## titanium cobalt boride TiCoB (Pmma, No. 51)
r2SCAN results
E_form: -0.69 eV per atom

## MgCN2 (I-4m2)
r2SCANh results
E_form: -0.64 eV per atom
lab value: MgCN2 (R-3m): formation enthalpy -60.3 kcal/mol, or -0.654 eV/atom (298 K)

## tungsten chromium rhenium boride WCrRe₂B₂ (Fmm2, No. 42)
r2SCAN results
E_form: -0.26 eV per atom

## AgAsCl (P-3m1, No. 164)
r2SCAN+rVV10 results
E_form: -0.35 eV per atom